DFT results

Within rev-vdW-DF2, C18H4F4N4S4 (P-1) (at 3 GPa) is found to have a calculated band gap of 1.0 eV.